Simulation summary

crystal  system  theory  remark  result
an extra Ru atom in amorphous GeSe  charge +3, mean over cells' lowest sites  r²SCAN  a learned potential made the glass; charge or spin leaves the guest in some cells  QB(Ru) -0.01 e; spin moment of the whole cell (N↑ − N↓) 1 μB
bare Ru(0001)  surface Ru atom (bonded to 9 Ru, and to O and C of the adsorbate; level with the adsorbate-free surface's top heavy atom; one of 2 alike) beside the adsorbed product of the step W(CO)6 → W(CO)5* + CO*, coverage 0.99 per nm²  r2SCAN on r2SCAN+rVV10 geometries  the product may have lower forms  ground-state QTAIM charge of Ru 0.16 e; Ru Bader charge (core-hole state, incl. hole charge) -0.13 e
dehydrated a-SiO2 surface carrying free OH groups (1.4 per nm²) alongside strained, exposed Si atoms  Ru atom (bonded to H and 10 C) of intact adsorbed (benzene)(1,3-cyclohexadiene)ruthenium, coverage 0.69 per nm²  r2SCAN on r2SCAN+rVV10 geometries  one small patch, and a learned potential made the glass; the surface is metastable, as it has a lower form  ground-state QTAIM charge of Ru 0.69 e; Ru Bader charge (core-hole state, incl. hole charge) 0.40 e; screening electrons gained by the adsorbate with the core hole (Bader count, which overstates charge transfer) 0.14
additional ruthenium atom in the amorphous Sc2O3 matrix  charge +4, mean over cells' lowest sites  r²SCAN  a learned potential made the glass  QB(Ru) 1.78 e; spin moment of the whole cell (N↑ − N↓) 2 μB